Calculated properties

When rhombohedral IrCo (R-3m) (+3.6% uniaxial strain along [11-20], other dimensions held) is calculated with LDA, the density of states within about 0.4 eV of the Fermi energy is 1.329 states/eV per atom, the highest spin magnetic moment among all atomic sites is 1.403 μ_B and the uniaxial stress σ (positive in tension) is 19.27 GPa.
We ran PBEsol on WSbO5 (Pnma) and found that its density of states within about 0.4 eV of the Fermi energy is 0.239 states/eV per atom.
When TiSi2C2Sn (P3m1) is calculated with PBE, the density of states within about 0.4 eV of the Fermi energy is 0.502 states/eV per atom.
We ran GFN1-xTB (tight binding) on Zr3NbSe8 (Pmm2) (remark: doubtful: it relaxed to a cell whose proportions differ from the given one's by over 8%) and found that its density of states within about 0.4 eV of the Fermi energy is 0.674 states/eV per atom.
We ran PBEsol on trigonal TiTaWCo9 (P3m1) (-2.4% uniaxial strain along [0001]) and found that its density of states within about 0.4 eV of the Fermi energy is 1.054 states/eV per atom, its total energy per atom referenced to zero strain is 10.22 meV/atom and its uniaxial stress σ (positive in tension) is -12.06 GPa.
When trigonal Re2S3Se (P-3m1) is calculated with PBE+D3(BJ), the density of states within about 0.4 eV of the Fermi energy is 0.737 states/eV per atom.
When Pd2RuPtSi8 (Pmm2) is calculated with revPBE, the density of states within about 0.4 eV of the Fermi energy is 0.233 states/eV per atom.
We ran PBEsol on trigonal HfSi5C5Sn (P3m1) (at 15 GPa) (remark: doubtful) and found that its density of states within about 0.4 eV of the Fermi energy is 0.200 states/eV per atom.
We ran r2SCAN on monoclinic Ti5Nb2NiSi8 (Pm) (+2% biaxial strain in the (001) plane, other dimensions held) and found that its density of states within about 0.4 eV of the Fermi energy is 0.478 states/eV per atom, its total energy per atom referenced to zero strain is 12.49 meV/atom and its mean in-plane stress (negative in compression) is 6.845 GPa.
When simple cubic elemental bismuth is calculated with PBEsol, the density of states within about 0.4 eV of the Fermi energy is 0.618 states/eV per atom.
When α-SnO (P4/nmm) (started as Cmce) is calculated with PBEsol, the density of states within about 0.4 eV of the Fermi energy is 0.046 states/eV per atom.
We ran GFN1-xTB (tight binding) on WMo2VS8 (Imm2) (-1.2% biaxial strain in the (010) plane) (remark: doubtful: it relaxed to a cell whose proportions differ from the given one's by over 8%) and found that its density of states within about 0.4 eV of the Fermi energy is 0.386 states/eV per atom, its total energy per atom referenced to zero strain is 2.470 meV/atom and its mean in-plane stress (negative in compression) is -2.107 GPa.
When trigonal Al4N3P (P3m1) is calculated with PBEsol (remark: doubtful), the density of states within about 0.4 eV of the Fermi energy is 0.372 states/eV per atom.
We ran LDA on monoclinic VSnTe4 (P2/m) (+1.5% shear strain between [100] and [010]) and found that its density of states within about 0.4 eV of the Fermi energy is 0.807 states/eV per atom and its highest spin magnetic moment among all atomic sites is 0.000 μ_B.
When Ca2Mn2N (P4/mmm) (+0.5% biaxial strain in the (001) plane) is calculated with r²SCAN+rVV10, the density of states within about 0.4 eV of the Fermi energy is 0.640 states/eV per atom.
When hexagonal WSiC2 (P63mc) is calculated with r2SCAN, the density of states within about 0.4 eV of the Fermi energy is 0.409 states/eV per atom.
When trigonal Si2CGe (P3m1) is calculated with PBE, the density of states within about 0.4 eV of the Fermi energy is 0.205 states/eV per atom.
We ran PBEsol on TiRuIr2Si8 (Cmmm) (at 12 GPa) and found that its density of states within about 0.4 eV of the Fermi energy is 0.302 states/eV per atom.
We ran r²SCAN+rVV10 on monoclinic ZrTaNb4N6 (C2/m) (at 5 GPa) and found that its density of states within about 0.4 eV of the Fermi energy is 0.288 states/eV per atom.
When tetragonal Ru2CoNiSi8 (P4mm) (at 12 GPa) is calculated with PBEsol, the density of states within about 0.4 eV of the Fermi energy is 0.376 states/eV per atom.
We ran PBE on hexagonal TaVN2 (P-6) (+1.5% uniaxial strain along [0001]) (remark: doubtful) and found that its density of states within about 0.4 eV of the Fermi energy is 0.263 states/eV per atom.
We ran PBE on monoclinic W3MoSi8 (C2/m) (+1.5% biaxial strain in the (010) plane) and found that its density of states within about 0.4 eV of the Fermi energy is 0.139 states/eV per atom.
When rhombohedral AuVO2 (R-3m) (no spin) is calculated with r2SCAN, the density of states within about 0.4 eV of the Fermi energy is 0.678 states/eV per atom.
When monoclinic Mo3ReS8 (Pm) (+1.6% biaxial strain in the (001) plane, other dimensions held) is calculated with PBE+D3(BJ), the density of states within about 0.4 eV of the Fermi energy is 0.263 states/eV per atom, the total energy per atom referenced to zero strain is 5.961 meV/atom and the mean in-plane stress (negative in compression) is 3.424 GPa.